Simulation summary

crystal, symmetry, system, measured, theory, remark, surface energy γ [J/m²]
Al (aluminum), "Fm-3m, cubic", (100)-oriented surface, Al (Fm-3m): mean surface energy 1.14 J/m² (in ultra high vacuum or helium), r2SCAN, -, 1.09
(10-10) Mn3Pt surface, "P6_3/mmc, hexagonal", -, -, r2SCAN, -, 1.73
(100) Cd5OS4 surface, "P2_1, monoclinic", -, -, r²SCAN+rVV10, -, 0.61
(110) Sc6Ni2Pd surface, "Immm, orthorhombic", without spin polarization, -, r2SCAN, -, 1.33
V8Cr, I4/mmm, (301) surface, -, r2SCAN, -, 2.49
(0001) TiTaN surface, "P3m1, trigonal", -, -, r2SCAN, -, 3.03
(110) KTlSiSe3 surface, "C2/m, monoclinic", -, -, r2SCAN, -, 0.12
(100) Ti3Ge surface, "I-4, tetragonal", -, -, r2SCAN, -, 1.89
(120) Ca5Ga2Sb6 surface, "Pbam, orthorhombic", -, -, r²SCAN+rVV10, perhaps lowered by a distortion, 0.79
(101) NbMoC surface, "Fdd2, orthorhombic", -, -, r2SCAN, -, 2.64
Fe3Rh, P4/mmm, (114) surface, -, r2SCAN, -, 2.62
(001) Ag2HgSiTe3Se surface, "Cm, monoclinic", -, -, r²SCAN+rVV10, -, 0.35
Lu2Sn2O7, Fd-3m, (211) surface, -, r2SCAN, may be polar, 1.92
(02-21) Mn7F16 surface, "R-3, rhombohedral", -, -, r²SCAN+U, -, 0.55
Ti2AlN, P63/mmc, (10-10) surface, -, r2SCAN, -, 1.87
(010) RbCuO2 surface, "Cmcm, orthorhombic", -, -, r2SCAN, -, 0.32